DFT results

formula, space group, case, theory, remark, result
RhAg2Au6, "Immm, #71", -, DFT (r2SCAN), -, formation energy 0.0 eV/atom
FeCo2, "P-3m1, #164", "(11-20) face, 7.9 Å film", DFT (LDA), -, density of states within about 0.2 eV of the Fermi level 1.264 states/eV per atom; spin polarisation near the Fermi level -70.13 %; largest spin moment on one atom 2.711 μB
Ba5Sr4Mg, "P4/mmm, #123", -, HISS, -, calculated band gap 0.0 eV
La2Ni2Ga, "C2/c, #15", "(010) face, 8.2 Å film", DFT (PBEsol), -, calculated band gap 0.0 eV
LaCoZn, "P31m, #157", -, DFT (PBEsol), -, lattice constant a 6.991 Å; lattice constant c 3.900 Å
CoNi4Cu2, "C2/m, #12", -, PBEsol+DMFT, -, largest lasting moment of a d shell in the paramagnet 1.168 μB; largest instantaneous moment of a d shell 1.697 μB; mass enhancement of the quasiparticles 2.509
Ti4Pd5Zn, "P4/mmm, #123", "Li on the Pd site (site 3 of 3), 1 in 20", DFT (PBEsol), -, density of states within about 0.4 eV of the Fermi level 0.976 states/eV per atom
Ta4AlC3, P63/mmc, "P substituting for C (site 2 of 2), 4.17% P", DFT (r2SCAN), -, density of states within about 0.4 eV of the Fermi level 0.314 states/eV per atom
CoNi2Al4, "R-3m, #166", "(0001) face, 12.9 Å film", vdW-DF-cx, doubtful: it includes the strain energy of another functional's geometry, surface energy 2.0 J/m2
AlB2N3, "P6_3mc, #186", -, DFT (r2SCAN), -, lattice constant a 2.747 Å; lattice constant c 13.59 Å
Ni7Li3Cu2, "Pmm2, #25", -, PBEsol+DMFT, -, largest lasting moment of a d shell in the paramagnet 0.265 μB; largest instantaneous moment of a d shell 1.005 μB; mass enhancement of the quasiparticles 2.048
KYO2, P63/mmc, "(11-20) surface, 6.9 Å film", DFT (LDA), -, electron affinity 1.3 eV
TaPt8, "I4/mmm, #139", -, EAM (force field), -, volume 15 Å³/atom
Ti4BN2, "Cmcm, #63", "As on the N site, 1 in 12", HSE03, -, density of states within about 0.4 eV of the Fermi level 0.350 states/eV per atom
cubic InAs, "F-43m, #216", "Au on the In site, 1 in 16", DFT (r2SCAN), -, lattice constant a 6.094 Å; mean distance from the doped site to its 4 nearest neighbours 2.517 Å; change in volume per atom -0.637 %
Fe2Pt2Pd5, "C2/m, #12", "(010) face, 5.7 Å film", DFT (PBEsol), -, work function 5.0 eV
K3WS4, "I-43m, #217", "(001) face, 19.0 Å film", hybrid DFT (HSE06), -, work function 3.1 eV
HfMoO4, "I4_1/amd, #141", "Cr on the Mo site, 1 in 4", r2SCAN+rVV10, -, net spin moment of the cell 8 μB; largest spin moment on one atom 2.266 μB
K2NaInBr4, "P2/m, #10", "Ni on the In site, 1 in 4", DFT (r2SCAN), -, substitution energy 2.0 eV
BaSrIn2I6, "R3, #146", -, DFT (r2SCAN), -, elastic constant C33 13.89 GPa; elastic constant C44 4.74 GPa; Poisson's ratio (Hill average) 0.396; longitudinal speed of sound in a polycrystal 2.058 km/s; transverse speed of sound in a polycrystal 0.852 km/s; elastic Debye temperature 78.02 K
MgZnGeO4, "Imma, #74", -, hybrid DFT (HSE06), doubtful: it includes the strain energy of another functional's geometry, energy of mixing from Mg2GeO4 and Zn2GeO4 in the Fd-3m structure -3.311 meV/atom
Ti4WGe3, "I4/mcm, #140", "(101) face, 11.3 Å film", r2SCAN+SOC, -, calculated band gap 0.0 eV
AlBiS2, C2/m, "Pb substituting for Al, 1 in 8", r2SCAN+SOC, doubtful, density of states within about 0.4 eV of the Fermi level 0.177 states/eV per atom
Pt2CuAl3, P4/mmm, -, DFT (PBEsol), -, reflectance at 589 nm 63.44 %; refractive index at 589 nm 2.604; extinction coefficient at 589 nm 3.937; refractive index at 193 nm 1.847; extinction coefficient at 193 nm 1.982
Ni3CdO7, R-3, -, DFT (r2SCAN), -, hole mass (harmonic mean over directions) 6.986 m_e
TlCrVI6, "P312, #149", "(11-20) face, 14.2 Å film", hybrid DFT (HSE06), -, ionization potential 5.9 eV
MgGeAs2, "I-42d, #122", "Se on the Ge site, 1 in 8", DFT (r2SCAN), -, substitution energy 2.0 eV
two-layer pseudowollastonite (CaSiO3), -, "vanadium on the Si site (site 1 of 2), 1 in 6", DFT (PBEsol), -, substitution energy 2.1 eV
Ca2PbI6, "P-31m, #162", "neutral vacant I site, 27-atom cell", r2SCAN+D3(BJ), -, mean outward shift of the defect site's first shell of neighbours -0.093 Å; largest shift of a host atom 0.538 Å
IrRhCo2, "I-4m2, #119", -, DFT (PBEsol), -, density of states within about 0.4 eV of the Fermi level 1.399 states/eV per atom; spin polarisation near the Fermi level -9.93 %; largest spin moment on one atom 1.107 μB
Sc6Ru5Ge, "Immm, #71", "(001) face, 13.5 Å film", SevenNet-0 (machine-learned potential), -, surface energy 1.6 J/m2
Mg2Zn3S2Te3, "R3m, #160", "(11-20) face, 8.4 Å film", hybrid DFT (HSE06), -, surface energy 0.3 J/m2